Computed values

We ran LDA on a (110)-oriented surface of L10-ordered MnGa (15.1 Å film) and found that its DOS within ~0.2 eV of E_F is 0.582 states/eV per atom, its spin polarisation in the vicinity of the Fermi level is -25.67 % and its maximum atom-resolved spin moment is 3.413 μB.
When a sheet of Sb2S3 [R-3m] (2 layers) is calculated with PBE+D3(BJ), the cleavage energy E_cl is 0.36 J m⁻².